Calculated properties

| formula | symmetry | case | method | magnetic ions' share of the states at the poorer edge of the gap by DMFT, taken as 0 if there is no gap or a wide band sets it [%] |
|---|---|---|---|---|
| CaCu3Ru4O12 | Im-3 | double counting: following, kelvin: 600 | PBEsol+DMFT at 600 K | 0.0 |